β-Si3N4(0001) with 6.0 NH2 and 6.0 NH per nm², reaction N-H* + AlMe2Cl → N-AlMe2* + HCl (first ligand exchange), 1.50 nm² cell by transition-state theory on HSE06-D3(BJ)//r2SCAN+rVV10 with a ωB97M-V cluster correction (remark: r2SCAN+rVV10 missed its lab check on barriers; the products lie above the transition state; the saddle may be that of another motion) → log10 of the pseudo-first-order rate constant (s⁻¹) for reaction of a free site with the gas at 1 Torr and 400 °C 0.5, log10 of the first-order rate constant in s⁻¹ for barrier crossing from the adsorbed state at 100 °C -10.0, log10 of the first-order rate constant in s⁻¹ for barrier crossing from the adsorbed state at 200 °C -5.0, log10 of the first-order rate constant in s⁻¹ for barrier crossing from the adsorbed state at 300 °C -1.7, log10 of the first-order rate constant in s⁻¹ for barrier crossing from the adsorbed state at 400 °C 0.5
Ta4N5 (space group I4/m), Be impurity, rich limits set by the pure elements or spontaneous vacancies, ignoring other compounds by optB86b-vdW on r2SCAN geometries (remark: not checked against measurements; this route is in doubt) → equilibrium interstitial diffusion activation energy Q in the Ta-rich limit, measured from its lowest-energy site 4.74 eV, equilibrium interstitial diffusion activation energy Q in the N-rich limit, measured from its lowest-energy site 6.39 eV
F-43m ZnTe containing 5.6×10²⁰ cm⁻³ of P_Te defects (3.12% of Te sites), periodic array of neutral dopants, at the undoped r2SCAN+rVV10 lattice, no spin-orbit coupling by r²SCAN (remark: not checked against measurements) → EV − EF 0.155 eV, EC − EF 1.983 eV
tantalum nitride (TaN) (space group P-62m), Be impurity, rich limits set by the pure elements or spontaneous vacancies, ignoring other compounds by PBEsol on r2SCAN geometries (remark: the same calculation in r2SCAN missed its lab check; may not be converged with the cell's size; this route is in doubt) → Q (V_Ta mechanism, equilibrium, Ta-rich, from the most stable site) 6.99 eV, N-rich equilibrium activation enthalpy of diffusion via V_Ta, with its most stable site as the zero of energy 4.30 eV
magnesium fluoride (MgF2) (space group P42/mnm), rutile-type structure, in tension along [110], other stresses relaxed by r²SCAN → transverse strain ε⊥ orthogonal to [001] and the load under an applied tensile strain of 1% 0.0 %, transverse strain ε⊥ orthogonal to [001] and the load under an applied tensile strain of 2.5% 0.0 %, transverse strain ε⊥ orthogonal to [001] and the load under an applied tensile strain of 5% 0.0 %, transverse strain ε⊥ orthogonal to [001] and the load under an applied tensile strain of 7.5% 0.0 %
hafnia (HfO2) (space group Pca21), pair made of yttrium substituting for hafnium and titanium substituting for hafnium, charge 0, spin 1/2, about C1 symmetry, nucleus: Hf with 7 O at 2.04 to 2.22 Å, 3.19 Å from the atom with the most spin by HSE06 (remark: hardly checked against measurements for such a metal; a lower, rearranged state exists; the electron may be partly the host's own; the isotropic part lacks core polarization) → ¹⁷⁷Hf principal hyperfine coupling constant (smallest in magnitude) -5.12 MHz, intermediate-magnitude principal value of the ¹⁷⁷Hf hyperfine tensor -5.45 MHz, hafnium-177 hyperfine interaction tensor eigenvalue farthest from zero -5.87 MHz
a single Ir adatom on Au(111) under 1.5% of biaxial tension by transition-state theory on RPBE with r2SCAN+rVV10's prefactor (remark: not checked against measurements; functionals disagree on its spin; the prefactor is assumed, and may be tenfold off) → exchange rate per path with a surface atom at 25 °C 740000 s⁻¹, exchange rate per path with a surface atom at 100 °C 1.5e+07 s⁻¹, exchange rate per path with a surface atom at 250 °C 4.8e+08 s⁻¹, exchange rate per path with a surface atom at 400 °C 3.2e+09 s⁻¹
WO2Cl2* → WOCl2* + O* on Cl-precovered, Si-terminated tetragonal WSi2(112) (8.0 Cl/nm²), 1.24 nm² cell by harmonic transition-state theory on rev-vdW-DF2 (remark: this method missed its lab check on clean surfaces' barriers; the layer has a lower arrangement that the search missed; the surface itself rearranges; the layer rearranges into a higher form than its reference, and a lower one may exist; may include a further rebuilding of the surface; may be too fast, as any rise to the separated fragments isn't counted) → decadic logarithm of the reactive sticking coefficient at 300 °C in the absence of blocking by the layer -8.2
Rh/Pd(111) (single adatom, B step, triangular microfacet) by transition-state theory on PBEsol (remark: the same calculation in r2SCAN+rVV10 missed its lab check on barriers; the adatom is metastable, as it's lower once it enters or rearranges the surface; only a scale, as the barrier is under 3 kT) → on-terrace surface-diffusion hopping rate per path at 100 °C 1.2e+11 s⁻¹, on-terrace surface-diffusion hopping rate per path at 250 °C 2.8e+11 s⁻¹, on-terrace surface-diffusion hopping rate per path at 400 °C 4.4e+11 s⁻¹
tantalum volume diffusion in crystalline fcc rhodium by RPBE (remark: the same calculation in r2SCAN missed its lab check) → migration energy of the substitutional tantalum–rhodium vacancy complex 1.86 eV
AlH2F surface species on a Ni2Al3(10-11) slab with aluminum termination by detailed balance with unit sticking on RPBE//rev-vdW-DF2 (remark: the same calculation in rev-vdW-DF2 missed its lab check on binding energies) → log10 k_des (s⁻¹) at 200 °C -2.1, log10 k_des (s⁻¹) at 300 °C 1.2, log10 k_des (s⁻¹) at 400 °C 3.5
the product complex of the gas-phase ligand exchange RuHCl3 + AlH3 → RuH2Cl2 + AlH2Cl, singlet by ωB97X-D3(BJ) → bond length d_Ru–Al of the additional bond between the two reacting species 2.63 angstrom, Mayer bond order of the additional Ru–Al bond between the two reactants 0.41, bond length d_Ru–H of the additional bond between the two reacting species 1.59 angstrom, Mayer bond order of the additional Ru–H bond between the two reactants 0.70, bond length d_Cl–Al of the additional bond between the two reacting species 2.18 angstrom, Mayer bond order of the additional Cl–Al bond between the two reactants 0.79
gas-phase abstraction MoH2(EtCp)2 + H → MoH(EtCp)2 + H2 by ωB97M-V//ωB97X-D3(BJ) (remark: this method missed its lab check on transition metals' reaction enthalpies) → molar reaction enthalpy ΔrH at T = 298 K -155.4 kJ/mol, reaction free energy ΔG at 100 °C and 1 bar -162.3 kJ/mol, reaction free energy ΔG at 200 °C and 1 bar -164.0 kJ/mol, reaction free energy ΔG at 300 °C and 1 bar -165.7 kJ/mol, reaction free energy ΔG at 400 °C and 1 bar -167.3 kJ/mol
adsorbate-free Ta(110), Si atom (in H3NSi3; bonded to H, N and Si, and to 3 Ta of the surface; one of 2 alike) of reacted trisilylamine (split into H3NSi3 (on Ta) and 6 × H (on Ta)), coverage 0.81 per nm² by r2SCAN ΔSCF on r2SCAN+rVV10 geometries (remark: not checked against measurements; other products may be lower) → Si 2p3/2 CLS (reference: Si bonded to 3 H and N in SiH3(NSi2H6) gas, WF of the adsorbate-free surface added) -2.56 eV, initial-state part of the Si 2p3/2 shift (relative to Si bonded to 3 H and N in gaseous SiH3(NSi2H6), after adding the adsorbate-free surface's work function) 0.84 eV, final-state (screening) part of the Si 2p3/2 shift (relative to Si bonded to 3 H and N in gaseous SiH3(NSi2H6), after adding the adsorbate-free surface's work function) -3.40 eV
2H-molybdenum disulphide (space group P63/mmc), interstitial silver by HSE06 + a hydrogenic model with r2SCAN's band mass (remark: a lower state may be missing; less sure for a partly filled d or f shell; this method missed its lab check) → transition level ε(+1/0) measured from the VBM 1.26 eV, transition level ε(+1/0) measured down from the CBM 0.09 eV
Ir(hfac)(CO)2* → Ir(CF3C(O)CC(CF3)O)(CO)2* + H* on Ir(111) at 4.3 C2H5 per nm² precoverage, 1.61 nm² cell, hfac: hexafluoroacetylacetonate by r2SCAN+rVV10//rev-vdW-DF2 (remark: the same calculation in rev-vdW-DF2 missed its lab check on clean surfaces' barriers; the barrier may be too high, as the path starts above the reactants' lowest state) → intrinsic activation energy of the surface step, from the adsorbed reactant 1.43 eV, transition-state destabilisation relative to the clean surface, both energies referenced to the gas (positive = less stable) 1.54 eV
Si(111), with one Cl on each top Si atom, surface Si atom (bonded to 3 Si, and to C of the adsorbate; 2.0 Å below the adsorbate-free surface's top heavy atom) beside reacted CF2 (turned into CClF2 (with Cl from the slab, on Si)), coverage 0.87 per nm² by r2SCAN on r2SCAN+rVV10 geometries (remark: other products may be lower) → ground-state Bader charge of Si 0.57 e, QTAIM charge of Si in the presence of the core hole, including the hole's charge -0.77 e
Ti2AlN (space group P63/mmc), F bound to the Ti vacancy by r2SCAN+rVV10 on rescaled r2SCAN geometries (remark: not checked against measurements) → log₁₀ cv for 50% F trapping at 100 °C (cv in vacancies per host atom) -14.0, log₁₀ cv for 50% F trapping at 400 °C (cv in vacancies per host atom) -8.0, log₁₀ cv for 50% F trapping at 800 °C (cv in vacancies per host atom) -5.2
6-cation-layer unsupported (101) slab of anatase TiO2 (space group I41/amd), 2×1 cell, bare, doped with 1 N for O and 1 F for O per 39 Å² cell, dopants in the second cation layer by one-shot HSE06 on r2SCAN+rVV10 orbitals and geometries (remark: not checked against measurements) → E_sol, N from HF and NH3, H2O given off 1.403 eV per N
aluminum nitride (AlN), pair made of gallium substituting for aluminum and calcium substituting for aluminum, charge +1, spin 1, about C1 symmetry, nucleus: Al with 4 N at 1.85 to 1.93 Å, 1.93 Å from the atom with the most spin by r2SCAN on HSE06 geometries (remark: the isotropic part lacks core polarization) → isotropic hyperfine parameter a for ²⁷Al -11.2 MHz, ²⁷Al anisotropic hyperfine constant b (A∥ = a + 2b) 0.34 MHz
antipolar orthorhombic Pbca Hf0.5Zr0.5O2 with a strontium cation fraction of 3.12% and a compensating oxygen-vacancy concentration of 1.56% of O sites, clamped to the polar phase's (111) plane at -1% biaxial strain, in its own lowest orientation, one quasi-random Zr16Hf15SrO63 cell by r²SCAN (remark: not checked against measurements) → ΔE vs. polar Pca21 film -17.1 meV per formula unit
low-cristobalite SiO2 (101) facet terminated by single silanols at 4.9/nm², C atom (in C2H7Cl2HfN2; bonded to 3 H and N; one of 2 alike) of the adsorbed product of the step O-HfCl3* + Me2NNH2 → O-HfCl2(NHNMe2)* + HCl (earlier: HfCl4 binds at O-H and loses Cl as HCl), coverage 0.61 per nm² by PBEsol ΔSCF on r2SCAN+rVV10 geometries (remark: its lab check passed, but had no case like this; the product may have lower forms) → C 1s BE (vs. E_vac of the adsorbate-free surface, one-point calibration to experiment) 290.87 eV
unsaturated bond on a Si atom bonded to three other Si atoms, close to the interface of HfO2 on Si(001), 0.6 Å into the Si from interface 1, the upper (001) face of Si against HfO2, total charge -1, reaction: Si-H + H in a bond of the channel → bare Si + H2 by HSE06 (remark: one path at one site in one model; this method missed its lab check) → energy of the initial state relative to the neutral dangling bond alone, H2 in the gas and an electron at the conduction edge of Si 0.12 eV, energy of the transition state relative to the neutral dangling bond alone, H2 in the gas and an electron at the conduction edge of Si 0.99 eV
shorted capacitor of tetragonal (P4mm) PbZr0.5Ti0.5O3 (001) between Ru(0001) electrodes, 11 cation planes thick, ending in PbO, ordered alloy, hcp Ru strained to fit the film, single domain by TASK on r2SCAN+rVV10 geometries (remark: the same calculation in HSE06 missed its lab check; an interface reacted) → Φn (P pointing away from the interface) 0.93 eV, Schottky barrier for electrons ΦBn (P toward the contact) 1.64 eV, p-type Schottky barrier with polarisation pointing away from the interface 2.47 eV, Φp (P pointing toward the interface) 1.76 eV